Simulation summary

When 8H-SiC (space group P63mc) (-0.5% biaxial strain in the (0001) plane) is calculated with GLLB-SC, the calculated lowest direct bandgap is 4.093 eV. As measured, unstrained SiC (3C, F-43m) has a smallest direct gap of 6.0 eV (298 K).
When rhombohedral AsCTi2 (space group R-3m) is calculated with PBEsol, the elastic Debye temperature θD is 402.4 K.
We ran PBEsol on rhombohedral Br6CdK2Sn (space group R3) and found that its εs is 15.4.
When MoPd3 (space group Pmmn) is calculated with EAM (force field), the Voigt–Reuss–Hill shear modulus is 34.54 GPa, the Young's modulus E in the Hill approximation is 96.32 GPa, the Poisson's ratio from the Hill-averaged bulk and shear moduli is 0.394, the longitudinal sound velocity vl (polycrystalline) is 4.235 km s⁻¹, the transverse sound velocity vt of the polycrystalline aggregate is 1.770 km s⁻¹ and the elastic Debye temperature θD is 238.4 K.